When the (110) surface of Sr2ZnN2 (space group I4/mmm) (ending in Sr2ZnN2 over Sr2ZnN2, from the bulk band edges) is calculated with HSE06, the electron affinity χ is 1.95 eV. We ran r2SCAN with HSE06 band edges on a missing K atom (v$_\text{K}$) in Be$_{2}$Na$_{4}$K$_{2}$O$_{5}$ (space group P4$_{2}$/mnm, No. 136) (remark: further charges may be stable) and found that its number of unpaired spins in charge state 0 is 1 and its number of unpaired spins in charge state -1 is 0.00.